r²SCAN+rVV10 predicts that C$_{10}$H$_{16}$CdN$_{2}$O$_{4}$S$_{4}$ [No. 2] has a distance to the next valence band of 0.06 eV.
r²SCAN+rVV10 gives C20H24CdCl2N4O10 [P-1] a distance to the next valence band of 0.06 eV.
r²SCAN+rVV10 predicts that K$_{3}$TaPo$_{4}$ [No. 217] has a distance to the next valence band of 0.00 eV.
r2SCAN predicts that Y2O3 [Pbca] has a distance to the next valence band of 0.00 eV.
r2SCAN gives PbCd6O8 [Fm-3m] a distance to the next valence band of 0.00 eV.
r²SCAN+rVV10 gives SrCaCdBiAs [No. 36] a distance to the next valence band of 0.17 eV.
r2SCAN gives DyZnPO [No. 166] a distance to the next valence band of 0.00 eV.
r2SCAN gives Ta$_{9}$O$_{21}$(PO$_{4}$) [No. 82] a distance to the next valence band of 0.00 eV.
r²SCAN+rVV10 predicts that bismuth telluride chloride [No. 186] has a distance to the next valence band of 0.45 eV.
r²SCAN+rVV10 predicts that CaMgIn2Cl6 [R-3] has a distance to the next valence band of 0.02 eV.
r²SCAN+rVV10 gives BaBiCuTe3 [P21/m] a distance to the next valence band of 0.29 eV.
r²SCAN+rVV10 predicts that POF3 [P-3m1] has a distance to the next valence band of 0.00 eV.
r2SCAN predicts that Ca$_{2}$AsH [No. 129] has a distance to the next valence band of 0.23 eV.
r²SCAN+rVV10 predicts that C$_{7}$H$_{18}$N$_{2}$ [No. 36] has a distance to the next valence band of 0.05 eV.
r²SCAN+rVV10 predicts that KZnInCl$_{4}$ [No. 11] has a distance to the next valence band of 0.00 eV.
r²SCAN+rVV10 predicts that C$_{14}$H$_{17}$ClN$_{2}$O$_{3}$ [No. 2] has a distance to the next valence band of 0.32 eV.
r2SCAN predicts that NaAgHfF$_{6}$ [No. 163] has a distance to the next valence band of 0.00 eV.
r2SCAN predicts that LiGaOS [No. 26] has a distance to the next valence band of 0.00 eV.
r2SCAN gives calcium sulfite [No. 40] a distance to the next valence band of 0.53 eV.
r2SCAN gives SrBi$_{2}$PdO$_{6}$ [No. 146] a distance to the next valence band of 0.27 eV.
r2SCAN predicts that BaTbIO6 [P312] has a distance to the next valence band of 0.12 eV.
r²SCAN+rVV10 gives C$_{19}$H$_{20}$O$_{4}$ [No. 1] a distance to the next valence band of 0.01 eV.
r2SCAN predicts that TlCuZrS$_{3}$ [No. 63] has a distance to the next valence band of 0.17 eV.
r²SCAN+rVV10 gives antiperovskite Sr$_{3}$PN [No. 221] a distance to the next valence band of 0.00 eV.
r²SCAN+rVV10 gives C16H20AuN4NaO4S6 [P-1] a distance to the next valence band of 0.35 eV.
r2SCAN predicts that silver(I) fluoride [No. 193] has a distance to the next valence band of 0.00 eV.
r2SCAN predicts that Ba$_{3}$Ga$_{2}$N$_{4}$ [No. 15] has a distance to the next valence band of 0.00 eV.
r²SCAN+rVV10 predicts that C$_{20}$H$_{24}$As$_{2}$Cl$_{2}$O$_{4}$S$_{4}$ [No. 2] has a distance to the next valence band of 0.09 eV.
r²SCAN+rVV10 gives C$_{10}$H$_{5}$ClO$_{3}$ [No. 2] a distance to the next valence band of 0.21 eV.
r²SCAN+rVV10 gives C$_{24}$H$_{32}$N$_{2}$O$_{4}$ [No. 2] a distance to the next valence band of 0.00 eV.
r2SCAN predicts that zinc orthoarsenate [No. 14] has a distance to the next valence band of 0.16 eV.
r2SCAN predicts that Ba4CePd3O12 [C2/m] has a distance to the next valence band of 0.08 eV.